Relaxed structures from a DFT study of Ca on Al's site next to Si on Al's site in AlN (P63mc)

They can include metastable forms, forms that only their symmetry keeps from distorting, and reference structures, such as a clean host or a free molecule. Many lattices were held, and may come from another functional. Learned potentials proposed many of the starting structures, and made any amorphous part.

A supercell with the defect (78 Al, 1 Ca, 80 N and 1 Si atoms, charge +1, net moment 1 μB), relaxed in HSE06:
160
Lattice="-12.4285 0 0 6.2142 -5.3817 9.9579 -1.5536 13.4542 0" pbc="T T T"
Al -6.211 1.812 0.003
Al -12.418 1.878 0.008
Al -10.88 4.489 0.003
Al -7.724 4.495 0.018
Al -4.652 4.484 0.002
Al -1.563 4.509 0.003
Al -3.125 7.148 0.008
Al -12.415 7.167 0.001
Al -9.301 7.157 0.015
Al -6.212 7.176 0.005
Al -1.586 9.731 0.033
Al -10.823 9.832 0
Al -4.678 9.86 0.008
Al -9.309 12.535 0.009
Al -6.228 12.569 0.013
Al -3.227 12.587 0.038
N -9.318 1.806 1.786
N -7.766 -0.893 1.904
N -4.654 -0.892 1.907
N -1.547 -0.897 1.907
N -6.211 1.793 1.893
N -3.097 1.794 1.895
N 0.009 1.805 1.9
N -10.872 4.484 1.893
N -7.756 4.488 1.912
N -4.654 4.487 1.904
N -1.551 4.491 1.9
N -9.312 7.169 1.917
N -6.21 7.178 1.909
N -3.11 7.176 1.906
N 0.003 7.18 1.898
N -10.868 9.863 1.904
N -7.763 9.873 1.904
N -4.659 9.871 1.908
N -1.55 9.868 1.905
N -10.881 -0.9 2.122
Al -10.884 0.897 2.519
Al -7.757 0.893 2.476
Al -4.652 0.901 2.493
Al -1.543 0.905 2.5
Al -9.319 3.606 2.475
Al -6.201 3.585 2.489
Al -3.099 3.59 2.49
Al -0.002 3.598 2.498
Al -10.875 6.281 2.486
Al -7.756 6.285 2.507
Al -4.661 6.28 2.503
Al -1.551 6.283 2.491
Al -9.316 8.973 2.489
Al -6.215 8.97 2.497
Al -3.109 8.967 2.499
Al 0.012 8.973 2.501
Al -10.871 11.655 2.529
Al -7.764 11.665 2.496
Al -4.663 11.663 2.505
Al -1.557 11.655 2.563
N -9.296 -1.805 4.427
N -6.207 -1.784 4.395
N -3.105 -1.784 4.395
N -0.023 -1.808 4.446
N -7.776 0.907 4.371
N -4.656 0.899 4.392
N -1.545 0.898 4.396
N 1.563 0.933 4.408
N -9.325 3.578 4.364
N -6.207 3.579 4.378
N -3.1 3.587 4.385
N -0.003 3.595 4.392
N -7.76 6.279 4.421
N -4.665 6.282 4.411
N -1.554 6.281 4.387
N 1.547 6.275 4.381
N -9.319 8.975 4.386
N -6.212 8.969 4.407
N -3.102 8.971 4.388
N 0.001 8.974 4.401
Al 1.56 -0.892 4.944
Al -7.764 4.461 4.946
Al -9.338 7.184 4.949
Al -7.762 -0.89 4.985
Al -4.656 -0.892 4.986
Al -1.558 -0.89 5.004
Al -9.317 1.799 4.997
Al -6.212 1.79 4.975
Al -3.101 1.796 4.981
Al 0.001 1.806 4.992
Al -4.655 4.474 4.97
Al -1.555 4.49 4.983
Al 1.553 4.483 4.972
Al -6.206 7.183 5.011
Al -3.1 7.18 4.975
Al -0.003 7.176 4.976
Al -7.771 9.876 4.974
Al -4.65 9.876 4.96
Al -1.554 9.858 5.005
Al 1.559 9.865 4.995
N -3.085 -3.569 6.846
N -7.773 4.446 6.839
N -9.353 7.188 6.842
N -6.22 -3.573 6.874
N -0.002 -3.594 6.909
N 3.11 -3.59 6.897
N -7.763 -0.884 6.881
N -4.647 -0.9 6.896
N -1.553 -0.891 6.903
N 1.556 -0.894 6.866
N -6.21 1.785 6.878
N -3.1 1.79 6.879
N 0 1.799 6.889
N 3.109 1.789 6.885
N -4.658 4.461 6.856
N -1.555 4.491 6.885
N 1.556 4.484 6.874
N -3.094 7.196 6.868
N -0.004 7.179 6.874
N -6.224 7.184 6.976
Al -7.827 6.241 7.319
Al -6.195 9.046 7.444
Al -6.218 -1.777 7.468
Al -3.094 -1.795 7.461
Al 0.012 -1.787 7.462
Al 3.108 -1.785 7.456
Al -7.765 0.901 7.475
Al -4.651 0.9 7.468
Al -1.549 0.903 7.477
Al 1.551 0.892 7.463
Al -6.208 3.581 7.454
Al -3.102 3.58 7.474
Al -0.003 3.591 7.472
Al 3.097 3.574 7.461
Al -4.606 6.243 7.46
Al -1.553 6.285 7.471
Al 1.537 6.278 7.451
Al -3.119 8.979 7.454
Al 0.003 8.966 7.472
Al 3.113 8.972 7.457
N 4.291 6.058 9.222
N -4.565 -4.166 9.322
N -4.457 6.152 9.295
N 1.549 -4.479 9.376
N 4.703 -4.488 9.371
N -1.653 -4.419 9.403
N -3.061 -1.839 9.41
N 0.013 -1.794 9.369
N 3.114 -1.788 9.364
N -6.23 -1.74 9.365
N -4.642 0.889 9.371
N -1.544 0.883 9.377
N 1.546 0.887 9.368
N 4.659 0.914 9.374
N -3.075 3.54 9.373
N -6.209 3.591 9.364
N -0.003 3.587 9.372
N 3.07 3.553 9.364
N -1.529 6.299 9.371
N 1.515 6.272 9.358
Ca -6.308 7.138 9.852
Al 3.114 -3.574 9.954
Si -3.102 -3.526 9.956
Al -1.554 4.49 9.957
